the reaction SiH3CH3* → CH3* + SiH3* on Si-terminated C54-TiSi2(111) precovered with 5.9 I per nm², 1.36 nm² cell
functional: rev-vdW-DF2
remark: the layer has a lower arrangement that the search missed; DFT didn't follow the whole path
r(C···Si) of the scissile bond in the transition structure: 2.19 Å
ν_imag of the transition state (magnitude, slab frozen): 167 cm⁻¹
net Bader charge on the adsorbate in the activated complex: -0.66 e
ΔE_ZPE‡ for the forward reaction: -0.05 eV

reaction SiH₃CH₃* → CH₃* + SiH₃* on the Co/Si termination of CoSi(100) precovered by iPr-amd at 1.3 per nm², 1.56 nm² cell, iPr-amd: N,N'-diisopropylacetamidinate
functional: rev-vdW-DF2
remark: the barrier may be too high, as the path starts above the reactants' lowest state
r(C···Si) of the scissile bond in the transition structure: 2.82 Å
ν_imag of the transition state (magnitude, slab frozen): 105 cm⁻¹
net Bader charge on the adsorbate in the activated complex: -0.51 e
ΔE_ZPE‡ for the forward reaction: -0.05 eV

the reaction SiCl2CH2CHCH2* → CH2CHCH2* + SiCl2* on Ni/Si-terminated NiSi(010) (axes b < a < c)
functional: rev-vdW-DF2
remark: the saddle has no imaginary mode on a rigid slab
r(C···Si) of the scissile bond in the transition structure: 2.36 Å
net Bader charge on the adsorbate in the activated complex: -1.24 e
ΔE_ZPE‡ for the forward reaction: -0.04 eV

reaction SiH3CH3* → CH3* + SiH3* on Ru/Si-terminated CsCl-type RuSi(110) precovered with 6.2 CO per nm², cell cross-section 0.97 nm^2
functional: rev-vdW-DF2
remark: the surface itself rearranges
r(C···Si) of the scissile bond in the transition structure: 2.27 Å
ν_imag of the transition state (magnitude, slab frozen): 178 cm⁻¹
net Bader charge on the adsorbate in the activated complex: -0.09 e
ΔE_ZPE‡ for the forward reaction: -0.04 eV